Calculated properties

Q: What does DFT-PBEsol give for the (11-20) surface of SrCaNi3 (P3m1) (4.0 Å film)?
A: The surface energy σ is 1.08 J m-2.

Q: What does MS2 give for O substituting for N in WN (Pm-3m) (1 in 12) (remark: doubtful: it includes the strain energy of another functional's geometry)?
A: The substitutional energy is -2.23 eV.

Q: What does DFT-PBEsol give for CaMgAu4In2 (R-3m)?
A: The incompressibility is 81 GPa.

Task: estimate the DFT-HSE06 result for Bi substituting for Sn in CrSnO2 (P63/mmc) (1 in 8).
Answer: DOS within ~0.4 eV of EF 0.097 states/eV per atom, electron spin polarization in an energy window around EF -1.19 %, total magnetization of the cell 23.73 μB and largest local magnetic moment (spin contribution) 2.673 μB